1. SrNiGe$_{2}$ (#63): Meep, on r2SCAN polarization extinction ratio (PER) of the wire grid at 193 nm 17.6 dB, WGP transmittance at 193 nm 28 %
2. UIr$_{2}$Ge$_{2}$ (#129): Meep, on r2SCAN polarization extinction ratio (PER) of the wire grid at 193 nm 27.9 dB, WGP transmittance at 193 nm 28 %
3. Sc$_{2}$Zn$_{16}$Ge (#160): Meep, on r2SCAN polarization extinction ratio (PER) of the wire grid at 193 nm 5.3 dB, WGP transmittance at 193 nm 27 %
4. Mg$_{11}$V$_{6}$O$_{26}$ (#2): Meep, on r2SCAN+U with the gap of HSE06 polarization extinction ratio (PER) of the wire grid at 193 nm 26.6 dB, WGP transmittance at 193 nm 32 %
5. ErV4Al8 (I4/mmm): Meep, on r2SCAN polarization extinction ratio (PER) of the wire grid at 193 nm 19.5 dB, WGP transmittance at 193 nm 35 %
6. Fe$_{2}$CrAl (#225): Meep, on r2SCAN polarization extinction ratio (PER) of the wire grid at 193 nm 19.8 dB, WGP transmittance at 193 nm 28 %
7. MnCo$_{2}$Al$_{4}$ (#166): Meep, on r2SCAN polarization extinction ratio (PER) of the wire grid at 193 nm 20.8 dB, WGP transmittance at 193 nm 33 %
8. LaAuCd (#189): Meep, on r2SCAN polarization extinction ratio (PER) of the wire grid at 193 nm 13.8 dB, WGP transmittance at 193 nm 25 %
9. LaAg$_{10}$Al$_{2}$ (#69): Meep, on r2SCAN polarization extinction ratio (PER) of the wire grid at 193 nm 8.1 dB, WGP transmittance at 193 nm 21 %
10. zinc-blende MgSe (F-43m), gap: HSE06, wavelength: 193, period: 100, width: 30, height: 150: an index that was given by hand (remark: with an index that was given by hand) polarization extinction ratio (PER) of the wire grid at 193 nm 31.8 dB, WGP transmittance at 193 nm 24 %, real part of the film's complex refractive index at 193 nm 2.74, thin-film extinction coefficient (k) at λ = 193 nm 1.79
11. Sb$_{4}$TeSe$_{2}$ (#166): Meep, on r2SCAN+D4 polarization extinction ratio (PER) of the wire grid at 193 nm 9.2 dB, WGP transmittance at 193 nm 23 %
12. CaCuSn (F-43m): Meep, on r2SCAN polarization extinction ratio (PER) of the wire grid at 193 nm 10.1 dB, WGP transmittance at 193 nm 27 %
13. MgRuF$_{6}$ (#148): Meep, on r2SCAN with the gap of HSE06 polarization extinction ratio (PER) of the wire grid at 193 nm 16.8 dB, WGP transmittance at 193 nm 41 %
14. tellurantimony (Sb$_{2}$Te$_{3}$): Meep, on r2SCAN+D4 with the gap of HSE06 polarization extinction ratio (PER) of the wire grid at 193 nm 10.0 dB, WGP transmittance at 193 nm 23 %
15. orthorhombic CaTiO$_{3}$, gap: G0W0, wavelength: 193, period: 100, width: 30, height: 150: Meep, on r2SCAN with the gap of G₀W₀@r2SCAN polarization extinction ratio (PER) of the wire grid at 193 nm 30.3 dB, WGP transmittance at 193 nm 27 %
16. LiFeSi$_{2}$O$_{6}$ (#15): Meep, on r2SCAN+U with the gap of HSE06 polarization extinction ratio (PER) of the wire grid at 193 nm 7.0 dB, WGP transmittance at 193 nm 54 %
17. V$_{8}$O (#136): Meep, on r2SCAN+rVV10 polarization extinction ratio (PER) of the wire grid at 193 nm 11.7 dB, WGP transmittance at 193 nm 30 %
18. CdSiN$_{2}$ (#122): Meep, on r2SCAN with the gap of HSE06 polarization extinction ratio (PER) of the wire grid at 193 nm 37.6 dB, WGP transmittance at 193 nm 21 %
19. ZnInGeAs$_{3}$ (#8): Meep, on r2SCAN polarization extinction ratio (PER) of the wire grid at 193 nm 17.0 dB, WGP transmittance at 193 nm 32 %
20. RbCu$_{2}$TaTe$_{4}$ (#40), gap: HSE06, wavelength: 193, period: 100, width: 30, height: 150: an index that was given by hand (remark: with an index that was given by hand) polarization extinction ratio (PER) of the wire grid at 193 nm 20.3 dB, WGP transmittance at 193 nm 27 %, real part of the film's complex refractive index at 193 nm 1.64, thin-film extinction coefficient (k) at λ = 193 nm 1.64
21. Pr$_{6}$Ga$_{11}$NbO$_{28}$ (#5): Meep, on r2SCAN with the gap of HSE06 polarization extinction ratio (PER) of the wire grid at 193 nm 10.7 dB, WGP transmittance at 193 nm 53 %
22. Gd$_{3}$CuO$_{6}$ (#2): Meep, on r2SCAN+U with the gap of HSE06 polarization extinction ratio (PER) of the wire grid at 193 nm 14.2 dB, WGP transmittance at 193 nm 46 %
23. MnFe$_{5}$ (#38): Meep, on r2SCAN polarization extinction ratio (PER) of the wire grid at 193 nm 8.6 dB, WGP transmittance at 193 nm 22 %
24. Sc$_{5}$O (#15): Meep, on r2SCAN polarization extinction ratio (PER) of the wire grid at 193 nm 11.9 dB, WGP transmittance at 193 nm 24 %